PBEsol at r²SCAN's lattice predicts that a Fe–N defect pair (Fe<sub>Ga</sub>–N<sub>i</sub>) in GaN (charge -1, Cs symmetry, local vibrational mode: the highest of 3, mainly a stretch of N-N) has a harmonic wavenumber of 1125 cm-1.
HSE06 ΔSCF on r²SCAN geometries gives an O atom (neighbours Ga at 1.83 Å (which has 4 O), Zn at 1.93 Å (4 O), Zn at 1.94 Å (4 O); 2.43 Å from the defect) at interstitial H (charge -1; as H on metal; nearest metals Ga at 1.6 Å, In at 2.5 Å, In at 2.5 Å, Zn at 2.6 Å and Ga at 2.6 Å) in low-density amorphous InGaZnO<sub>4</sub> (5.53 g/cm³) (remark: not checked against measurements; a learned potential made the glass; usually not the lowest form at this charge; without the cell's charged background, about 0.2 eV higher per unit of positive charge) a core-level O 1s binding-energy shift (relative to its element's mean in the defect-free film) of -0.68 eV.
transition-state theory on ωB97M-V//r²SCAN+rVV10 gives the reaction O-[C3H9Si]* + Hf(NEtMe)4 → O-Hf(NEtMe)3* + [C3H9Si]NEtMe (Hf(NEtMe)4 = tetrakis(ethylmethylamido)hafnium) at a full inhibitor layer of (dimethylamino)trimethylsilane (bound by SiMe3(NMe2) + H* → SiC3H9* + C2H7N; 2.5 per nm²) on amorphous HfO<sub>2</sub> surface with an OH density of 6.7 nm⁻² (supercell area 1.19 nm², p<sub>gas</sub> = 10 Pa) (remark: not checked against measurements; one patch of a glass that a learned potential made; with estimated vibrations) a log10 of the rate constant of the reaction from the adsorbed state in s⁻¹ (250 °C) of -17.5.
CCSD(T)//ωB97X-D3(BJ) gives gaseous CoO(OH) (name: hydroxooxocobalt) (remark: not checked against measurements; a ground state's spin is unsure) an adiabatic ionization energy of 10.68 eV.
HISS predicts that one added water molecule (whole or as two hydroxyls) in amorphous In-Ga-Zn oxide (In:Ga:Zn = 4:1:1) (mean over sites beside voids) (remark: a learned potential made the glass; not checked against measurements, and a related check on crystals missed) has an energy as two hydroxyls less that as the whole molecule of -0.82 eV.
ωB97M-V/SMD//B3LYP-D4 gives NH<sub>3</sub>-mediated Ga–O bond scission in the Ga<sub>2</sub>O<sub>3</sub> model cluster Ga(OH)<sub>2</sub>(H<sub>2</sub>O)-OGa(OH)<sub>2</sub>(H<sub>2</sub>O) in water (plus 3 explicit H2O, etchant conc. 1 M, route beginning with attachment of the incoming group to the metal) (remark: this method missed its lab check; the metal has fewer neighbors than in many solids, so may react far more easily than its film; the metal may hold too few waters; ωB97M-V's barriers on metals are below measured ones; forms with a further bridge, which can be much lower, were left out) a gas-phase electronic part of the Gibbs energy barrier at 25 °C of 38.3 kJ/mol, a continuum solvation part of the Gibbs energy barrier at 25 °C of 6.8 kJ/mol, a zero-point part of the Gibbs energy barrier at 25 °C of -6.6 kJ/mol, a thermal enthalpy part of the Gibbs energy barrier at 25 °C of 0.0 kJ/mol and an entropic (-TΔS) part of the Gibbs energy barrier at 25 °C of -0.2 kJ/mol.
ωB97X-D3(BJ) predicts that gaseous AsBr3⁻ (doublet, anion of: arsenic tribromide) has a Hirshfeld charge on the As atom of 0.13 e, a least positive Hirshfeld charge on one Br atom of -0.47 e, a most positive Hirshfeld charge on one Br atom of -0.20 e, a Hirshfeld spin population on the As atom of 0.79, a lowest Hirshfeld spin population on one Br atom of 0.06 and a highest Hirshfeld spin population on one Br atom of 0.09.
r2SCAN meta-GGA predicts that Cu at the Σ13 (431) symmetric tilt grain boundary about [-111] in bcc Mo (one segregated atom for every 1.01 nm² of boundary) (remark: this method missed its lab check) has a segregation energy from a substitutional site in bulk Mo (negative if bound) (most stable site) of -0.73 eV.
DD-PBE0 on HSE06 geometries predicts that a Si–H defect pair (Si<sub>Al</sub>–H<sub>i</sub>) in alpha-Al<sub>2</sub>O<sub>3</sub> in R-3c (charge +1, spin 1/2, about C1 symmetry, nucleus: Al with 6 O at 1.87 to 2.00 Å and 1 H at 1.91 Å, 1.91 Å from the atom with the most spin) (remark: this charge is never the stable one; the isotropic part lacks core polarization) has an isotropic ²⁷Al hyperfine coupling a of -27.8 MHz and an axial ²⁷Al hyperfine coupling b (A∥ = a + 2b) of 3.54 MHz.
ωB97X-D3(BJ) gives the product complex of the vapor-phase ligand redistribution Al(CH<sub>3</sub>)<sub>3</sub> + AlI<sub>3</sub> → Al(CH<sub>3</sub>)<sub>2</sub>I + Al(CH<sub>3</sub>)I<sub>2</sub> (singlet spin state) a Al-C distance (bond that the reaction forms) of 1.93 Å and a Al-C Mayer bond order (bond that the reaction forms) of 1.18.
r²SCAN+rVV10 gives the reaction HfCl4 → HfCl3* + Cl* at a full inhibitor layer of acetic acid (bound by AcOH → C2H3O2* + ½ H2; 7.4 per nm²) on clean W(110) (1.48 nm² surface unit cell) (remark: not checked against measurements; the inhibitors move aside, over an unknown barrier) a reaction energy (from the separated reactants to the adsorbed products) of 0.22 eV.
r2SCAN meta-GGA predicts that a Ga atom (bonded to 4 O at 1.80 to 1.95 Å) in amorphous oxide with a metal composition of In:Ga:Zn = 2:3:1 (quenched, defect-free, sample ID 1) (remark: such values missed their lab check; a learned potential made the glass) has a quadrupole coupling C_Q of ⁷¹Ga of 20.0 MHz and a field-gradient asymmetry η of 0.72.
transition-state theory on rev-vdW-DF2//r²SCAN+rVV10 gives the reaction O-H* + HfCpCl3 → O-Hf(C5H5)Cl2* + HCl (HfCpCl3 = trichloro(cyclopentadienyl)hafnium) on a-WO<sub>3</sub> surface (4.1 OH nm⁻²) representing the native oxide of tungsten (supercell area 1.46 nm², p<sub>gas</sub> = 10 Pa) (remark: this method missed its lab check on sticking probabilities; a lower path may exist; one patch of a glass that a learned potential made) a log10 of the net rate per site in s⁻¹, ignoring competing reactions (150 °C) of 2.5, a log10 of the net rate per site in s⁻¹, ignoring competing reactions (250 °C) of 1.4, a log10 of the net rate per site in s⁻¹, ignoring competing reactions (350 °C) of 0.8 and a log10 of the net rate per site in s⁻¹, ignoring competing reactions (450 °C) of 0.3.
RPBE + transition-state theory with a kT/h prefactor predicts that a regular In-O bond near the interface of amorphous Al2O3 on amorphous InGaZnO4 (2.0 Å into the amorphous InGaZnO4 from interface 1, total charge 0, reaction: In-O + H2O → In-OH + H-O) (remark: one path at one site in one model; the bonds that change differ from those named; not checked against measurements) has a log10 of the zero-point-corrected forward rate per second (at 125 °C) of 9.0, a log10 of the zero-point-corrected forward rate per second (at 400 °C) of 10.9, a log10 of the zero-point-corrected reverse rate per second (at 125 °C) of 7.7 and a log10 of the zero-point-corrected reverse rate per second (at 400 °C) of 10.0.
ωB97M-V//PBE0-D3(BJ) predicts that the gas-phase reaction MoO2(tBu-amd)2 + H2 → MoO2H(tBu-amd) + HtBu-amd (tBu-amd: N,N'-di-tert-butylacetamidinato) (remark: not checked against measurements) has a reaction enthalpy at 298 K of 37.9 kJ/mol, a Gibbs energy of reaction at 298 K and 1 bar of 3 kJ/mol, a Gibbs energy of reaction at 500 K and 1 bar of -21 kJ/mol and a Gibbs energy of reaction at 700 K and 1 bar of -45 kJ/mol.
ωB97M-V/SMD//B3LYP-D4 gives the conversion of SiF<sub>2</sub>(NHSiH<sub>3</sub>)<sub>2</sub> and H<sub>2</sub>O to SiH<sub>3</sub>(NH<sub>2</sub>) and SiF<sub>2</sub>(OH)(NHSiH<sub>3</sub>) in an aqueous medium (1 molar in pure water, molecules treated as undissociated, explicit solvent omitted) (remark: checked against only a few measurements) a Gibbs energy of reaction at 25 °C of -32.8 kJ/mol and an electronic energy of reaction of -14.2 kJ/mol.
PBE0-D3(BJ) gives the gas-phase reaction PMe3 + H2O → PMe2(OH) + CH4 (remark: not checked against measurements) a reaction enthalpy at 298 K of -34.9 kJ/mol and a reaction entropy at 298 K and 1 bar of 2 J/(mol K).
LAK + Boltzmann transport with a constant relaxation time gives AgAuCd2 in Fm-3m (r2SCAN structure) (remark: the same calculation in r2SCAN missed its lab check on Hall coefficients for a constant mean free path; the lattice has imaginary phonons at 295 K in one or more functionals) an ordinary weak-field Hall coefficient at 295 K (negative if electron-like) of 0.372 ×10⁻¹⁰ m³/C.
scalar-relativistic r²SCAN gives the He–Se pair (neutral atoms, isolated) (lowest state found, referenced to the free atoms) (remark: not checked against measurements) an interaction energy (0.07 Å apart) of 8232.9 eV, an interaction energy (0.1 Å apart) of 4823.3 eV, an interaction energy (0.125 Å apart) of 3360.8 eV, an interaction energy (0.15 Å apart) of 2443.2 eV, an interaction energy (0.2 Å apart) of 1395.0 eV and an interaction energy (0.25 Å apart) of 861.4 eV.
r2SCAN meta-GGA gives an O–H defect pair (O<sub>As</sub>–H<sub>i</sub>) in GaAs (charge 0, atom: Ga with 1 O at 1.99 Å and 3 As at 2.44 to 2.52 Å, 2.0 Å from the defect) a Bader charge of Ga (ground state) of 0.92 e and a change in the Bader charge of Ga (from the perfect crystal) of 0.25 e.
TASK on r²SCAN geometries gives InGaZnO<sub>4</sub> (space group R3m) doped with 3.1×10²¹ cm⁻³ Ge on 25% of the Ga sites (crystal with separate Ga and Zn layers, neutral dopants in a periodic supercell, undoped r2SCAN lattice parameters, without SOC) (remark: the same calculation in HSE06 missed its lab check) an optical effective mass along c (undoped host with as many electrons in rigid bands) of 1.07 m_e and an optical effective mass perpendicular to c (undoped host with as many electrons in rigid bands) of 0.549 m_e.
PBE0-D3(BJ) gives gaseous InCl2(SH) a In-Cl distance (centre to ligand) of 2.305 Å, a In-S distance (centre to ligand) of 2.355 Å, an intrinsic atomic orbital charge on the central In of 0.93 e and a Bader charge on the central In of 1.50 e.
HSE06-D3(BJ)//r²SCAN+rVV10 predicts that the reaction RuCpEt(CO)2 → Ru(C5H5)Et(CO)* + CO (RuCpEt(CO)2 = dicarbonyl(cyclopentadienyl)(ethyl)ruthenium) at a full inhibitor layer of (dimethylamino)trimethylsilane (bound by SiMe3(NMe2) + H* → SiC3H9* + C2H7N; 0.7 per nm²) on SiOCH, modeled as methylated amorphous SiO<sub>2</sub> with 2.8 Si-CH<sub>3</sub> and 1.4 OH per nm² (1.45 nm² surface unit cell) (remark: not checked against measurements; an unconfirmed saddle; one patch of a glass that a learned potential made; the slab may have a lower form) has a transition-state energy (relative to the separated reactants) of 1.67 eV, an activation barrier (from the adsorbed state) of 2.37 eV and a shift of the transition-state energy by the inhibitor (inhibited less uninhibited surface, each at its best site) of 0.26 eV.
LAK + Landauer transport predicts that the Σ5 (001) twist grain boundary in fluorite NiSi2 (remark: the same calculation in r2SCAN missed its lab check on pure metals' clean boundaries; a lower structure may exist) has a specific resistance of 4.76 fΩ m², a mean electron reflection probability of 70.1 % and a Landauer conductance per area of 0.1471 ×10¹⁵ S/m².